Calculated properties

[r2SCAN+U+rVV10] MgFeBr4 (R-3m): four-phonon contribution to the total scattering rate of heat-carrying phonons at 300 K (BTE, r2SCAN+U) = 11.6 %, Λ50 (r2SCAN+U phonon BTE, 300 K) = 11.0 nm